First-principles data

1. reaction (EtCp)* → cyclo[C(CHCH3)CHCHCHCH]* + H* on Al-terminated NiAl(100): rev-vdW-DF2 (remark: this method missed its lab check) ETS − EIS, with the adsorbed reactant as initial state 0.81 eV
2. decomposition of surface-bound CH₃C(CH)OH to surface-bound CH₃C(C)OH and hydrogen adatom on Ir(100): rev-vdW-DF2 (remark: this method missed its lab check) ETS − EIS, with the adsorbed reactant as initial state 0.64 eV
3. reaction Cu(hfac)(cod)* → Cu(cyclo[CH2CH2CHCHCH2CHCHCH])(hfac)* + H* on Al-terminated θ-CuAl2(001) precovered with 21.9 Cu per nm², 1.83 nm² cell, cod: 1,5-cyclooctadiene, hfac: hexafluoroacetylacetonate: RPBE//rev-vdW-DF2 (remark: the surface itself rearranges; the layer rearranges into a lower form than its reference; an adsorbed state may be short-lived; it may split as it lands; the barrier may be far too high, as the path may not begin at the reactant's lowest pose; counts from the reactant's rearranged layer; the top may be too high, as its layer is in a higher form than the reactant's; the layer is metastable; the reactant is unbound in this method, so this means little) ETS − EIS, with the adsorbed reactant as initial state 0.98 eV
4. reaction Rh(cod)(Cp)* → Rh(Cp)* + cod* on Rh(111) precovered with 5.1 H per nm², 1.57 nm² cell, cod: 1,5-cyclooctadiene: r²SCAN+rVV10//rev-vdW-DF2 (remark: the same calculation in rev-vdW-DF2 missed its lab check on clean surfaces' barriers; DFT didn't follow the whole path; the slab's lower magnetic state isn't used) ETS − EIS, with the adsorbed reactant as initial state 1.72 eV
5. formation of N₂* and O* from N₂O* on the Mo(110) slab with EtCp preadsorbed at a surface density of 2.3 nm⁻², periodic surface cell of 1.75 square nanometres: r²SCAN+rVV10//rev-vdW-DF2 (remark: the same calculation in rev-vdW-DF2 missed its lab check on clean surfaces' barriers; an adsorbed state may be short-lived; it may split as it lands) ETS − EIS, with the adsorbed reactant as initial state 0.09 eV
6. dissociation step Si₂H₆(ad) → 2 SiH₃(ad) on Ru(0001) initially covered with 1.9 × 10¹⁴ acac per cm², 1.59 nm² cell, acac: acetylacetonate: RPBE//rev-vdW-DF2 (remark: an adsorbate has partly split; it may split as it lands; the barrier may be too high, as the path starts above the reactants' lowest state; an earlier saddle may be higher) ETS − EIS, with the adsorbed reactant as initial state 0.76 eV
7. reaction Co(iPr-amd)2* → Co(CH3CH(CH3)NC(CH3)NC(CH3)CH3)(iPr-amd)* + H* on Co/Si-terminated CoSi(100) precovered with 3.8 I per nm², 1.56 nm² cell, iPr-amd: N,N'-diisopropylacetamidinate: r²SCAN+rVV10//rev-vdW-DF2 (remark: the same calculation in rev-vdW-DF2 missed its lab check on clean surfaces' barriers; the energy of spin polarization is rev-vdW-DF2's; the program warned about an electronic state; the search may have missed a lower arrangement of the layer; the slab's lower magnetic state isn't used; may be off by tenths of an eV, from the treatment of spin; may be bound too weakly, as this method favours another spin) ETS − EIS, with the adsorbed reactant as initial state 0.64 eV
8. Si₃H₈(a) → SiH₃SiHSiH₃(a) + H(a) on Si-terminated t-MoSi₂(112) predosed to a coverage of 14.5 F atoms/nm², periodic surface cell of 1.24 square nanometres: rev-vdW-DF2 (remark: this method missed its lab check on clean surfaces' barriers; the surface itself rearranges; the layer rearranges into a lower form than its reference; the layer has a lower arrangement that the search missed; counts from the reactant's rearranged layer; may include a further rebuilding of the surface) ETS − EIS, with the adsorbed reactant as initial state 1.26 eV
9. reaction dmbd* → CH3C(CH)C(CH2)CH3* + H* on Al/Ru-terminated RuAl(110), dmbd: 2,3-dimethylbutadiene: optB88-vdW//rev-vdW-DF2 (remark: the same calculation in rev-vdW-DF2 missed its lab check) ETS − EIS, with the adsorbed reactant as initial state 0.60 eV, ETS relative to the gas-phase reactant -1.57 eV
10. the reaction AlCl3* → AlCl2* + Cl* on Al-terminated γ-TiAl(110) precovered with 17.5 Al per nm², 1.37 nm² cell: r²SCAN+rVV10//rev-vdW-DF2 (remark: the same calculation in rev-vdW-DF2 missed its lab check on clean surfaces' barriers; the slab's lower magnetic state isn't used) ETS − EIS, with the adsorbed reactant as initial state 0.23 eV, ETS relative to the gas-phase reactant -1.29 eV, transition-state destabilisation relative to the clean surface, both energies referenced to the gas (positive = less stable) 0.56 eV
11. reaction AlCpI2* → AlI2* + (Cp)* on Al/Cu-terminated η2-CuAl(001) (axes b < c < a): r²SCAN+rVV10//rev-vdW-DF2 (remark: the same calculation in rev-vdW-DF2 missed its lab check; an adsorbate's ring lies on the surface, and has nearly left its metal) ETS − EIS, with the adsorbed reactant as initial state 0.90 eV
12. reaction Ni(CH2CHCH2)(Cp)* → Ni(cyclo[CCHCHCHCH])(CH2CHCH2)* + H* on Ni/Si-terminated NiSi(111) precovered with 4.3 I per nm², periodic surface cell of 1.16 square nanometres: r²SCAN+rVV10//rev-vdW-DF2 (remark: the same calculation in rev-vdW-DF2 missed its lab check on clean surfaces' barriers; the layer rearranges into a higher form than its reference, and a lower one may exist; the barrier may be too high, as the path starts above the reactants' lowest state) ETS − EIS, with the adsorbed reactant as initial state 0.95 eV